clean GaSb(110), neutral S atom on Sb's site, 1.58 nm² cell
functional: r²SCAN+rVV10
remark: this method missed its lab check; may include the trapping of the dopant's carrier
ΔE<sub>seg</sub> from layer 6 to the surface layer, negative when the atom prefers the surface layer: -0.89 eV
E<sub>seg</sub> (layer 6 → layer 2), negative if favorable: -0.40 eV
energy change on moving the atom from the sixth layer to the third layer: -0.05 eV
E<sub>seg</sub>(6→4), negative = favourable: -0.16 eV

corundum (alumina), vanadium incorporated on the aluminum sublattice, charge +1, spin 1/2, about C1 symmetry, nucleus: Al with 6 O at 1.85 to 1.96 Å, 3.28 Å from the atom with the most spin
functional: DD-PBE0 on HSE06 geometries
remark: the sign means little, as η is near 1
quadrupole coupling constant C<sub>Q</sub>(²⁷Al): -1.47 MHz

O vacancy near the interface of monoclinic ZrO<sub>2</sub>(001) on amorphous SiO<sub>2</sub>, m-ZrO<sub>2</sub>, d = 0.5 Å from interface 2, site with 1 Si and 2 Zr neighbours
functional: r2SCAN
remark: one site in one model; a nearby site is lower; a lower state of another sort isn't counted; the same calculation in HSE06 missed its lab check
E<sub>t</sub> − E<sub>V</sub> (+2/0, m-ZrO<sub>2</sub>): 3.31 eV

IGZO (InGaZnO<sub>4</sub>) (P2/m), zinc on the gallium site next to tungsten incorporated on the indium sublattice (Zn<sub>Ga</sub>–W<sub>In</sub>), Ga and Zn ordered in rows, charge +1, spin 1/2, on the In site with 6 O at a mean 2.19 Å, about C1 symmetry, nucleus: In with 6 O at 2.14 to 2.31 Å, 3.34 Å from the atom with the most spin, mean of 2 alike
functional: PBEsol on HSE06 geometries
remark: the isotropic part lacks core polarization
isotropic hyperfine coupling constant a<sub>iso</sub> for ¹¹⁵In: 663 MHz
b(¹¹⁵In) (A∥ = a + 2b): 5.43 MHz

AlN(0001), with three F for every four top Al atoms, Br atom (bonded to Al of the surface; accepting an H bond from F) of reacted HBr (split into Br (on Al) and H (on F)), coverage 1.00 per nm²
functional: r²SCAN ΔSCF on r²SCAN+rVV10 geometries
remark: not checked against measurements; the slab has an unscreened polarization field; other products may be lower
Br 3d5/2 binding energy minus that of Br bonded to H in gaseous HBr: -1.50 eV
initial-state term of ΔE<sub>B</sub>(Br 3d5/2) relative to Br attached to H in HBr gas: 0.60 eV
screening contribution to the Br 3d5/2 binding energy shift with respect to Br bound to H in gaseous HBr: -2.10 eV

Cs adatom on free-standing 1H-MoSe<sub>2</sub> monolayer with a Mo monovacancy, transition-state structure for through-plane migration across the sheet
functional: r²SCAN+rVV10
E<sub>def</sub>(sheet): 2.28 eV

the aqueous cleavage of the Ge-Ge bond of GeH(GeH3)(OH)-GeH3 (a cluster model of germanium) by NH2O⁻, 3 further explicit waters, etchant at 1 mol/L, associative path
functional: ωB97M-V/SMD//B3LYP-D4
remark: this method missed its lab check; the vibrations don't confirm a saddle
ΔG(separated reactants → TS2) for Ge–Ge bond cleavage at 25 °C: 60.4 kJ/mol

a-InGaZnO (In:Ga:Zn = 10:1:1), O atom (neighbours Zn at 1.96 Å (which has 5 O), In at 2.11 Å (6 O), In at 2.13 Å (3 O); 3.06 Å from the defect) at an O vacancy with one H 3.6 Å away (charge -1; as H on metal; the missing O was bonded to 3 In and 1 Zn; the metals nearest to the vacant site are In at 1.7 Å, In at 2.0 Å, In at 2.3 Å, In at 3.5 Å and In at 3.9 Å)
functional: r2SCAN
remark: such values missed their lab check; a learned potential made the glass; it may ionize in a larger cell; metals trap two of the electrons, and in HSE06 such forms are almost never as stable as charge +1
¹⁷O quadrupolar coupling constant C_Q: 4.60 MHz
asymmetry parameter of the nuclear quadrupole interaction: 0.84

In(CH<sub>3</sub>)<sub>3</sub> + H<sub>2</sub>O<sub>2</sub> → In(CH<sub>3</sub>)<sub>2</sub>(OOH) + CH<sub>4</sub> (gas-phase protonolysis)
functional: PW6B95-D3(BJ)//ωB97X-D3(BJ)
298 K reaction enthalpy: -85.5 kJ/mol

extra Co atom at an interstitial site inside free-standing monolayer InSe
functional: r²SCAN+rVV10
remark: not checked against measurements
binding energy of the free neutral atom to the sheet (positive if bound): 3.05 eV

SiH3(NMe2) adsorbed on GaAs(110), with one OH on each top Ga and one H on each top As, undissociated, 0.74 molecules/nm²
functional: r²SCAN+rVV10
remark: not checked against measurements; the surface is metastable, as it has a lower form; a bond of the surface opens
E<sub>ads</sub> (negative for stable adsorption): -0.75 eV

reaction Si2Cl6* → 2 SiCl3* on Si-terminated CoSi2(111) precovered with 0.7 iPr-dad per nm², 1.49 nm² cell, iPr-dad: 1,4-diisopropyl-1,4-diazabutadiene
functional: rev-vdW-DF2
remark: this method missed its lab check on clean surfaces' barriers; only an estimate, as no saddle converged; the clean surface's cell may differ in width; the clean surface's value is doubtful
transition-state destabilisation relative to the clean surface, both energies referenced to the gas (positive = less stable): -0.61 eV